DFT results

HSE06 on r²SCAN+rVV10 geometries run on a free-standing (011) film of 4 cation layers cut from polar orthorhombic (Pca21) HfO2, polar axis c, with 3 H2O taken up on each face and 1 × (H⁺ taken off on the positive face and H⁺ added on the negative face) per 37 Å² cell (remark: not checked against measurements; some molecules are loosely bound and turn easily; sensitive to the arrangement of H; the k-mesh can miss a band edge) finished: ionisation energy (polarization's positive face) = 7.33 eV, ionisation energy (polarization's negative face) = 7.41 eV, electron affinity (polarization's positive face) = 1.16 eV, electron affinity (polarization's negative face) = 1.25 eV, calculated band gap (counting any surface states) = 6.16 eV
one-shot HSE06 on r²SCAN+rVV10 orbitals and geometries run on polar o-phase (Pca21) ZrO2 (001) film with 6 layers of metal ions and vacuum on both sides, polar axis c, at +3% biaxial strain, with 1 × (OH⁻ added on the positive face and H⁺ added on the negative face) per 28 Å² cell (remark: this method missed its lab check; sensitive to the arrangement of H; the k-mesh can miss a band edge) finished: ionisation energy (from the bulk band edge, polarization's positive face) = 7.58 eV, ionisation energy (from the bulk band edge, polarization's negative face) = 7.09 eV
one-shot HSE06 on r²SCAN+rVV10 orbitals and geometries run on polar o-phase (Pca21) Hf0.5Zr0.5O2 (111) film with 5 layers of metal ions and vacuum on both sides, polar axis c, Hf and Zr in alternate planes, with 2 × (O replaced by NH) on each face per 45 Å² cell (remark: not checked against measurements; sensitive to the arrangement of H; the k-mesh can miss a band edge) finished: ionisation energy (polarization's positive face) = 5.36 eV, ionisation energy (polarization's negative face) = 6.84 eV, electron affinity (polarization's positive face) = 1.15 eV, electron affinity (polarization's negative face) = 2.63 eV, calculated band gap (counting any surface states) = 4.21 eV
one-shot HSE06 on r²SCAN+rVV10 orbitals and geometries run on free-standing wurtzite (P6_3mc) GaN(10-10) slab with 6 cation layers, 2×1 cell, with 2 HF taken up on each face per 33 Å² cell (remark: this method missed its lab check; sensitive to the arrangement of H; the k-mesh can miss a band edge) finished: ionisation energy (from the bulk band edge, mean of both faces) = 8.52 eV
one-shot HSE06 on r²SCAN+rVV10 orbitals and geometries run on isolated slab of 6 cation layers cleaved from bulk rutile SnO2 (P42/mnm) along the (101) plane, in-plane lattice relaxed, with areas as cut, bare (remark: not checked against measurements; the k-mesh can miss a band edge) finished: ionisation energy (mean of both faces) = 8.47 eV
one-shot HSE06 on r²SCAN+rVV10 orbitals and geometries run on polar o-phase (Pca21) ZrO2 (100) film with 6 layers of metal ions and vacuum on both sides, polar axis c, 1×2 cell, bare, doped with 2 Gd for Zr and 1 O vacancy per 51 Å² cell, dopants in the middle layers (remark: not checked against measurements; the doped film is only metastable; the k-mesh can miss a band edge; 4f levels left out) finished: ionisation energy (face with the higher vacuum level) = 8.35 eV, ionisation energy (face with the lower vacuum level) = 8.01 eV, electron affinity (face with the higher vacuum level) = 3.44 eV, electron affinity (face with the lower vacuum level) = 3.10 eV, calculated band gap (counting any surface states) = 4.91 eV
r²SCAN+rVV10 run on free-standing (10-10) film of 4 cation layers cut from hexagonal (P-3m1) La2O3, indexed on a 3.9 × 3.9 × 6.1 Å cell, bare (remark: not checked against measurements; it may have no barrier to the lower form; only metastable; the k-mesh can miss a band edge) finished: ionisation energy (face with the higher vacuum level) = 4.96 eV, ionisation energy (face with the lower vacuum level) = 4.93 eV, electron affinity (face with the higher vacuum level) = 1.67 eV, electron affinity (face with the lower vacuum level) = 1.64 eV, calculated band gap (counting any surface states) = 3.30 eV
r²SCAN+rVV10 run on free-standing brookite TiO2(001) slab with 6 cation layers, indexed on a 9.2 × 5.4 × 5.1 Å cell, with 7 H2O taken up on each face per 50 Å² cell (remark: the same calculation in HSE06 missed its lab check; some molecules are loosely bound and turn easily; sensitive to the arrangement of H; the k-mesh can miss a band edge) finished: ionisation energy (from the bulk band edge, mean of both faces) = 6.86 eV
one-shot HSE06 on r²SCAN+rVV10 orbitals and geometries run on unsupported orthorhombic GeO2(100) film (α-PbO2 type, Pbcn, 8 cation layers), indexed on a 4.3 × 5.3 × 4.8 Å cell, bare (remark: not checked against measurements; the k-mesh can miss a band edge) finished: ionisation energy (mean of both faces) = 9.66 eV, electron affinity (mean of both faces) = 6.07 eV, calculated band gap (counting any surface states) = 3.58 eV
r²SCAN+rVV10 run on polar o-phase (Pca21) Hf0.5Zr0.5O2 (001) film with 6 layers of metal ions and vacuum on both sides, polar axis c, Hf and Zr in alternate planes, 1×2 cell, with 2 × (OH⁻ added on the positive face and H⁺ added on the negative face), doped with 2 Y for Hf and 1 O vacancy per 53 Å² cell, dopants in the outermost cation layer at the polarization's positive face (remark: not checked against measurements; includes a lasting rearrangement of the host; sensitive to the arrangement of H; the k-mesh can miss a band edge) finished: ionisation energy (polarization's positive face) = 6.62 eV, ionisation energy (polarization's negative face) = 5.53 eV, electron affinity (polarization's positive face) = 2.77 eV, electron affinity (polarization's negative face) = 1.68 eV, calculated band gap (counting any surface states) = 3.85 eV
r²SCAN+rVV10 run on unsupported 5-cation-layer slab model of the (111) surface of cubic fluorite CeO2 (Fm-3m), with 3 H2O taken up on each face per 51 Å² cell (remark: not checked against measurements; sensitive to the arrangement of H; the k-mesh can miss a band edge) finished: ionisation energy (face with the higher vacuum level) = 6.53 eV, ionisation energy (face with the lower vacuum level) = 6.11 eV, electron affinity (face with the higher vacuum level) = 4.43 eV, electron affinity (face with the lower vacuum level) = 4.00 eV, calculated band gap (counting any surface states) = 2.10 eV
one-shot HSE06 on r²SCAN+rVV10 orbitals and geometries run on free-standing rock-salt (Fm-3m) MgO(210) slab with 16 cation layers, 2×1 cell, with 2 HF taken up on each face per 39 Å² cell (remark: not checked against measurements; sensitive to the arrangement of H; the k-mesh can miss a band edge) finished: ionisation energy (mean of both faces) = 7.19 eV, electron affinity (mean of both faces) = 1.38 eV, calculated band gap (counting any surface states) = 5.81 eV